Relaxed structures from a DFT study of interstitial O near the interface of Al2SiO5 on GaN(0001)

They can include metastable forms and reference structures, such as a clean host or a free molecule. Learned potentials proposed many of the starting structures, and made any amorphous part.

A periodic cell (Al60Ga150H8N150O153Si30, charge +1, net moment 1 μB), relaxed in HSE06:
551
Lattice="11.037 11.47 0 -11.92 11.47 0 0.5053 -0.5656 23.5528" pbc="T T T"
N -1.287 7.859 0.046
N 0.972 10.223 0.028
N -8.33 12.372 0.025
N 3.139 12.395 0.047
N 0.021 13.164 0.047
N 0.446 1.673 0.067
N 2.7 3.892 0.098
N -3.427 5.56 0.102
N -4.289 8.619 0.056
N 7.232 8.61 0.063
N -10.498 10.149 0.05
N -2.116 10.884 0.084
N 9.363 10.878 0.086
N 2.249 15.443 0.098
N -3.817 17.012 0.073
N -1.642 19.326 0.076
O 2.175 6.725 0.239
Ga -3.478 12.211 0.495
Ga 8 12.195 0.516
Ga -6.543 12.972 0.493
Ga 4.93 12.973 0.52
Ga -4.353 15.2 0.534
Ga 3.182 19.01 0.538
Ga -0.836 2.997 0.647
Ga -1.634 6.019 0.635
Ga -4.81 6.834 0.637
Ga -5.664 9.85 0.572
Ga 5.853 9.86 0.565
Ga -8.674 10.545 0.602
Ga 2.807 10.564 0.609
Ga -1.246 14.493 0.636
Ga 7.106 15.21 0.566
Ga -7.411 15.974 0.59
Ga 4.054 15.995 0.597
Ga 0.977 16.779 0.64
Ga -2.03 17.482 0.622
Ga -5.165 18.279 0.628
Ga 3.915 7.572 0.699
Ga 0.386 8.523 0.657
Ga -2.609 9.107 0.728
Ga -11.83 11.384 0.723
Ga -0.365 11.443 0.721
Ga -9.677 13.597 0.693
Ga 1.796 13.674 0.695
Ga 0.139 19.811 0.665
Ga -2.986 20.558 0.734
Ga 1.37 5.014 0.79
N -3.889 3.742 2.529
N -7.869 7.565 2.537
N 0.557 8.332 2.549
N -5.642 9.887 2.535
N 5.842 9.883 2.533
N -3.456 12.163 2.478
N 8.021 12.159 2.492
N -6.53 12.919 2.476
N 4.948 12.916 2.495
N -4.326 15.211 2.507
N -0.801 2.982 2.594
N -1.658 6.04 2.584
N -4.766 6.816 2.591
N 3.663 7.565 2.606
N -2.541 9.104 2.64
N -8.728 10.616 2.561
N 2.755 10.613 2.564
N -11.834 11.381 2.639
N -0.352 11.383 2.634
N -9.632 13.648 2.619
N 1.844 13.664 2.618
N -1.236 14.453 2.585
N -7.416 15.967 2.56
N 4.062 15.972 2.564
N 0.984 16.769 2.59
N -2.092 17.512 2.575
N -5.189 18.275 2.586
N 0.116 19.808 2.596
N -2.977 20.572 2.647
N 1.417 5.245 2.665
Ga 2.77 3.961 3.246
Ga -3.449 5.529 3.192
Ga -6.544 6.293 3.181
Ga 4.978 6.263 3.222
Ga 1.887 7.054 3.204
Ga -1.219 7.817 3.239
Ga -4.336 8.598 3.214
Ga 7.155 8.593 3.212
Ga -7.407 9.339 3.185
Ga 4.089 9.364 3.222
Ga -10.482 10.118 3.243
Ga 1 10.123 3.241
Ga -2.137 10.904 3.227
Ga 9.344 10.898 3.235
Ga -5.21 11.661 3.171
Ga 6.268 11.66 3.182
Ga -8.276 12.385 3.205
Ga 3.195 12.4 3.205
Ga -3.012 13.941 3.172
Ga 8.456 13.937 3.185
Ga -6.083 14.694 3.164
Ga 5.382 14.702 3.175
Ga 2.304 15.471 3.202
Ga -0.777 16.238 3.217
Ga -3.865 16.99 3.187
Ga 1.439 18.537 3.24
Ga -1.647 19.289 3.239
Ga 0.519 1.699 3.256
Ga -0.371 4.755 3.262
Ga 0.08 13.179 3.255
N -2.559 2.463 5.136
N -3.436 5.526 5.145
N -6.537 6.292 5.137
N -7.408 9.351 5.146
N -5.2 11.653 5.131
N 6.275 11.651 5.139
N -2.996 13.934 5.127
N -6.083 14.699 5.122
N 5.388 14.7 5.13
N -3.869 16.993 5.142
N 0.535 1.696 5.198
N 2.751 3.979 5.182
N -0.346 4.756 5.187
N 4.955 6.281 5.16
N 1.867 7.062 5.154
N -1.21 7.829 5.175
N -4.324 8.596 5.162
N 7.154 8.593 5.161
N 4.072 9.356 5.165
N -10.492 10.124 5.188
N 0.986 10.118 5.18
N -2.116 10.892 5.169
N 9.361 10.891 5.176
N -8.287 12.399 5.159
N 3.185 12.4 5.16
N 0.095 13.165 5.196
N 2.299 15.459 5.158
N -0.776 16.229 5.161
N 1.426 18.535 5.183
N -1.653 19.3 5.182
Ga 0.092 -0.091 5.834
Ga 2.308 2.197 5.823
Ga -0.798 2.969 5.801
Ga -3.886 3.737 5.771
Ga 4.519 4.5 5.794
Ga 1.431 5.271 5.792
Ga -1.671 6.04 5.787
Ga -4.777 6.801 5.771
Ga 6.719 6.8 5.781
Ga -7.838 7.57 5.802
Ga 3.641 7.564 5.796
Ga 0.557 8.338 5.824
Ga -2.557 9.102 5.795
Ga 8.924 9.099 5.799
Ga -5.653 9.868 5.792
Ga 5.833 9.867 5.803
Ga -8.724 10.617 5.823
Ga 2.751 10.622 5.83
Ga -0.349 11.381 5.829
Ga -3.438 12.162 5.793
Ga 8.037 12.159 5.799
Ga -6.526 12.924 5.78
Ga 4.946 12.925 5.783
Ga 1.867 13.681 5.814
Ga -1.234 14.449 5.788
Ga -4.319 15.206 5.767
Ga 4.066 15.982 5.775
Ga 0.99 16.743 5.796
Ga -2.099 17.507 5.779
Ga 0.113 19.814 5.83
N -0.786 2.971 7.743
N -3.882 3.732 7.721
N 4.505 4.507 7.737
N 1.433 5.273 7.736
N -1.654 6.039 7.722
N -4.778 6.797 7.718
N 6.709 6.798 7.725
N -7.834 7.569 7.747
N 3.642 7.56 7.737
N -2.549 9.094 7.745
N 8.928 9.093 7.75
N -5.656 9.869 7.745
N 5.825 9.867 7.75
N -3.421 12.158 7.741
N 8.05 12.157 7.744
N -6.534 12.932 7.725
N 4.936 12.931 7.727
N -1.223 14.448 7.736
N -4.316 15.204 7.718
N 4.06 15.983 7.725
N 0.994 16.747 7.742
N -2.087 17.51 7.72
N 0.085 -0.096 7.795
N 2.303 2.199 7.783
N 0.567 8.354 7.773
N -8.731 10.618 7.784
N 2.745 10.613 7.788
N -0.352 11.373 7.79
N 1.863 13.674 7.78
N 0.126 19.831 7.78
Ga -3.434 5.532 8.308
Ga -5.201 11.665 8.343
Ga 6.27 11.667 8.347
Ga -3.864 17.003 8.309
Ga 0.522 1.694 8.396
Ga -2.548 2.472 8.376
Ga 2.748 4.001 8.387
Ga -0.331 4.757 8.35
Ga -6.538 6.282 8.4
Ga 4.947 6.282 8.397
Ga 1.888 7.054 8.384
Ga -1.206 7.822 8.359
Ga -4.326 8.579 8.356
Ga 7.155 8.581 8.368
Ga -7.413 9.332 8.434
Ga 4.069 9.323 8.427
Ga -2.128 10.867 8.42
Ga 9.345 10.868 8.422
Ga -8.275 12.394 8.406
Ga 3.197 12.392 8.412
Ga 0.081 13.167 8.39
Ga -2.982 13.945 8.373
Ga -6.09 14.715 8.363
Ga 5.376 14.718 8.362
Ga 2.31 15.476 8.39
Ga -0.766 16.231 8.355
Ga 1.446 18.531 8.388
Ga -1.645 19.296 8.363
Ga -10.487 10.141 8.47
Ga 0.988 10.135 8.469
N -3.411 5.543 10.231
N -3.84 17.017 10.233
N -2.532 2.488 10.332
N -0.319 4.747 10.296
N 1.894 7.045 10.313
N -1.171 7.804 10.292
N -4.336 8.565 10.293
N 7.141 8.568 10.306
N -5.2 11.692 10.267
N 6.264 11.697 10.266
N -2.966 13.961 10.332
N -6.094 14.734 10.307
N 5.368 14.734 10.307
N -0.749 16.227 10.304
N 1.455 18.529 10.319
N -1.608 19.286 10.299
N 0.508 1.69 10.357
N 2.735 4.001 10.352
N -6.543 6.259 10.357
N 4.944 6.258 10.351
N -7.416 9.309 10.394
N 4.07 9.288 10.379
N -2.162 10.853 10.399
N 9.304 10.858 10.397
N -8.268 12.395 10.369
N 3.195 12.382 10.379
N 0.063 13.163 10.352
N 2.3 15.476 10.356
N -10.495 10.18 10.479
N 0.977 10.165 10.48
Ga -3.885 3.788 10.85
Ga -1.653 6.031 10.843
Ga -2.084 17.513 10.849
Ga 2.293 2.2 10.88
Ga 1.42 5.292 10.944
Ga -4.763 6.775 10.885
Ga 6.723 6.775 10.886
Ga 0.581 8.315 10.931
Ga -5.631 9.88 10.888
Ga 5.842 9.884 10.901
Ga -6.502 12.936 10.928
Ga 4.959 12.936 10.939
Ga 1.847 13.676 10.879
Ga -4.313 15.266 10.857
Ga 0.144 19.802 10.941
Ga -0.78 2.998 10.97
Ga 4.5 4.505 11.014
Ga -2.567 9.012 10.991
Ga 8.911 9.019 10.998
Ga -0.428 11.407 11.041
Ga 11.04 11.403 11.034
Ga -3.47 12.182 10.951
Ga 7.991 12.184 10.958
Ga -1.215 14.479 10.972
Ga 4.057 15.977 11.043
Ga 0.994 16.775 10.95
Ga -7.841 7.524 11.107
Ga 3.635 7.509 11.104
Ga -8.665 10.614 11.119
Ga 2.814 10.585 11.103
H -2.453 8.633 12.472
H -2.891 20.119 12.481
O -5.485 10.305 12.607
O 6.01 10.373 12.605
O 2.264 2.049 12.748
O -3.921 3.824 12.695
O -1.702 5.649 12.683
O -4.643 6.403 12.67
O 0.967 8.164 12.737
O 1.79 13.576 12.738
O -4.322 15.301 12.708
O -2.115 17.149 12.694
O -5.06 17.874 12.67
O 0.548 19.714 12.744
O 1.142 5.435 12.837
O -3.555 12.543 12.82
O 7.898 12.565 12.822
O -6.429 13.283 12.793
O 5.006 13.294 12.796
O 0.753 16.951 12.849
O -0.398 0.365 12.879
O -0.367 3.134 12.875
O 4.173 4.15 12.874
O 3.549 7.018 12.874
O 3.296 10.418 12.868
O -8.196 10.652 12.902
O -0.819 11.852 12.895
O -0.806 14.643 12.876
O 3.713 15.639 12.916
O 3.133 18.571 12.889
Al -4.772 13.729 13.408
Al 6.662 13.732 13.419
Al 0.623 1.749 13.498
Al -0.371 4.805 13.483
Al -3.299 5.42 13.489
Al 0.179 13.262 13.509
Al -0.763 16.319 13.477
Al -3.707 16.913 13.507
Al -8.019 13.713 13.56
Al 3.416 13.711 13.6
Al 2.123 6.617 13.752
Al 1.73 18.135 13.789
Al -2.398 11.644 13.873
Al 9.063 11.667 13.864
O -3.319 10.079 13.982
O 8.15 10.103 13.988
Si -5.003 10.057 14.081
Si 6.466 10.093 14.086
Si 0.562 8.796 14.166
Si 0.139 20.321 14.183
Al -5.12 7.032 14.278
Al 6.371 7.064 14.263
Si 4.291 4.776 14.396
O 1.347 10.171 14.442
Si 2.873 10.786 14.36
Si -8.599 10.874 14.428
Si 3.837 16.23 14.448
O -0.973 8.854 14.46
O -10.101 10.214 14.495
O -1.402 20.381 14.46
O -3.344 7.024 14.601
O -5.509 8.639 14.636
O 5.948 8.664 14.593
O 2.995 12.354 14.615
O -3.778 18.528 14.599
O 5.528 5.651 14.816
Al -2.634 8.619 14.827
Al 8.858 8.652 14.826
O -8.393 12.455 14.768
O 5.123 17.061 14.84
O -2.74 4.474 14.863
O -3.153 15.993 14.905
O 2.888 5.386 15.034
O 1.159 7.505 15.049
O 0.817 1.623 15.149
O -5.399 11.164 15.149
O -4.696 13.853 15.081
O 6.65 13.88 15.091
O -7.715 14.723 15.074
O 3.638 14.719 15.133
O 2.52 16.993 15.103
O 0.734 19.023 15.056
O 6.061 11.19 15.168
O 0.347 13.223 15.183
O -0.703 16.747 15.245
O -0.326 5.23 15.261
O 9.24 12.26 15.435
O -2.158 12.197 15.456
O 3.571 10.293 15.821
O -7.89 10.317 15.851
Si -1.762 4.758 16.039
Si -2.113 16.261 16.031
Al 0.097 6.724 16.388
O -2.838 9.23 16.396
O 8.604 9.237 16.397
Al -0.326 18.274 16.415
Al -8.044 13.683 16.549
Al -6.235 11.022 16.647
Al 5.178 11.096 16.639
Al 0.641 12.312 16.554
Si -5.139 13.907 16.57
Si 6.229 13.909 16.588
Al 1.162 1.058 16.682
Al 2.571 4.763 16.803
O -6.451 12.915 16.824
O 4.86 12.999 16.843
Al 3.188 13.902 16.759
O -1.493 3.399 16.921
O 0.769 10.599 16.862
O -1.772 14.88 16.86
O 1.472 3.392 16.989
O -1.805 6.114 16.966
O -10.658 10.752 16.959
Al 9.006 12.739 17.013
Al -2.368 12.796 17.005
O 1.353 15.001 16.981
Al 2.345 16.549 16.972
O -2.163 17.621 16.961
O -5.379 15.344 17.194
O 1.514 6.108 17.29
O -9.106 12.52 17.345
O 2.259 12.466 17.288
O 6.18 15.354 17.251
O -0.719 19.727 17.303
O -0.26 8.121 17.37
Al -8.791 10.691 17.407
Al 2.672 10.656 17.359
O 1.02 17.687 17.417
O 3.906 3.787 17.599
O 4.028 6.77 17.593
O -4.044 13.135 17.554
O 7.315 13.062 17.552
O -4.786 6.793 17.745
Al -0.184 14.729 17.707
O 3.58 15.387 17.744
O 3.44 18.104 17.712
Al 0.019 3.248 17.843
O 6.78 6.797 17.807
Si -3.301 9.695 17.812
Si 8.146 9.683 17.819
O -4.912 10.127 17.761
O 6.536 10.109 17.767
O -0.241 1.41 17.939
Si 0.428 9.412 17.931
O -0.601 12.864 17.874
Si -0.024 20.979 17.94
O 2.063 9.052 18.102
Al -3.067 6.743 18.228
Al 2.485 7.31 18.206
O -9.441 9.097 18.174
O -7.223 10.799 18.207
O 4.221 10.802 18.201
O -2.514 11.174 18.215
O 8.917 11.18 18.216
Al -3.425 18.224 18.248
Si -6.17 6.911 18.54
Si 5.358 6.934 18.526
Al -6.476 15.527 18.53
Al 1.958 18.833 18.451
Al 5.121 15.565 18.608
O -3.015 8.447 18.803
O 8.51 8.463 18.821
Al -6.01 10.069 19.225
Al 5.45 10.082 19.227
O -0.196 10.167 19.182
Al -1.134 11.592 19.245
O -0.567 15.554 19.187
O -0.687 21.663 19.211
O -0.249 4.128 19.303
O -2.719 5.346 19.315
O -6.505 8.319 19.29
Al 10.287 11.603 19.265
O -3.026 16.801 19.276
O 5.031 8.315 19.374
Al -4.383 13.228 19.397
Al 7.049 13.192 19.399
O -2.391 2.579 19.535
O 5.308 5.566 19.506
O -2.751 14.035 19.512
O -5.754 14.297 19.609
O 4.931 17.066 19.564
O 5.721 14.287 19.662
Si -2.122 15.57 19.679
Si -1.823 4.13 19.766
O 2.052 6.919 19.799
O 6.633 11.529 19.961
O -4.822 11.562 19.963
O 1.618 18.456 20.054
O -0.826 0.909 20.909
O -1.222 12.363 20.886
O -6.134 10.04 21.085
O 5.301 10.062 21.118
Si 2.434 6.403 21.217
O 1.376 2.607 21.325
O 2.264 4.785 21.34
O -2.155 7.352 21.289
O 2.879 8.966 21.342
O -10.2 11.121 21.32
O 1.312 11.105 21.278
O -4.283 13.46 21.335
O 0.981 14.048 21.314
O -1.776 15.302 21.309
O 1.881 16.206 21.318
O -2.534 18.783 21.324
O -1.458 3.83 21.383
O 0.137 6.027 21.36
O -5.162 7.502 21.363
O 6.346 7.48 21.381
O -8.564 9.073 21.372
O -3.458 9.869 21.354
O 7.994 9.851 21.361
O 7.156 13.387 21.378
O 4.144 14.05 21.443
O -7.34 14.216 21.394
Al -2.101 2.132 21.543
Al 0.392 4.266 21.546
Al -5.837 5.876 21.518
Al 5.666 5.861 21.488
O 4.029 6.658 21.489
Al -6.89 8.447 21.53
Al 4.611 8.429 21.482
O 0.209 8.649 21.473
Si -4.736 10.823 21.482
Si 6.722 10.814 21.496
Al -2.488 13.625 21.504
Si -5.694 14.437 21.484
Si 5.763 14.39 21.538
O 6.216 15.934 21.518
O -5.199 15.965 21.473
O -0.136 17.519 21.491
Si 1.948 17.838 21.499
O 3.584 18.161 21.513
O -0.221 20.136 21.471
Al 0.031 15.712 21.584
Al 7.92 8.137 21.717
Al -3.603 8.161 21.716
Al 0.396 12.47 21.744
Al 0.802 1.015 21.762
Al 3.004 3.251 21.802
Si -0.673 7.327 21.829
Si -9.973 9.612 21.827
Si 1.501 9.601 21.8
Al 2.601 14.686 21.807
Si -1.046 18.801 21.875
H -2.954 5 22.637
H -1.608 10.241 22.62
H 9.873 10.235 22.623
H -7.886 11.795 22.561
H 3.603 11.841 22.581
H -3.347 16.465 22.608
N 1.958 6.901 22.922
N -4.754 11.141 23.257
N 6.72 11.13 23.276
N -2.045 1.93 23.442
N -2.461 13.407 23.41
N -5.618 14.167 23.403
N 5.854 14.165 23.442
N 1.862 18.003 23.381
N 0.2 4.197 23.523
N -6.022 5.72 23.54
N 5.535 5.693 23.53
N -6.868 8.742 23.5
N 4.613 8.729 23.498
N -0.221 15.653 23.523
